DFT results

protonolysis reaction GeH3NH2(g) + NH3(g) → GeH2(NH2)2(g) + H2(g) by ωB97X-D3(BJ) → distance between the Ge and H atoms of the reacting bond in the first reactant 1.54 Å, Mayer bond order of the first reactant's reacting germanium–hydrogen bond 0.96, Hirshfeld partial charge on the Ge atom of the first reactant 0.33 e, R_H–N (reacting bond in reactant 2) 1.01 Å, H-N Mayer BO (reacting bond, reactant 2) 1.00
Co2Si [#62], random distribution of Si on the Co sublattice, defect concentration 18% on the Co sublattice, 12.0 per 100 sites overall, FM starting configuration, frozen lattice, orientationally averaged by LDA + Kubo-Greenwood on PBEsol geometries (remark: may be somewhat high, as the method gives the perfect crystal a resistivity too; the host has few or slow carriers, so it may be off severalfold; any ferromagnetism of this host is weak, and may not be real; a cell changed shape, which a film might not allow) → spin-resolved residual resistivity for spin aligned with the starting magnetization 400 μΩ-cm, spin-down residual resistivity (spin antiparallel to the initial moments) 400 μΩ-cm
β-Si3N4(0001) (NH2: 6.0 nm⁻², NH: 6.0 nm⁻²), band of the antisymmetric Si-N stretch of NH bonded to two Si (2 modes per cell) at the reacting site before the step N-H* + MoCl5 → N-MoCl4* + HCl, supercell cross-section 1.5 nm² by DFT-PBEsol (remark: such values missed their lab check in r2SCAN+rVV10; less sure, as it couples to atoms that were held) → intensity-weighted centroid of the harmonic frequencies 928 cm⁻¹
InGaAs2, In primary knock-on atom (PKA), CuAu-ordered zinc blende, PKA bonded to 4 As, 144-atom supercell, 0 K, recoil ≈3° off [-1-1-1], 67° from the nearest bond direction, impact parameter 2.1 Å to the As atom 4.3 Å ahead, single trajectory at E_PKA = 9.09 eV by RPBE on r2SCAN geometries (remark: not checked against measurements) → stored defect energy after relaxation 4.04 eV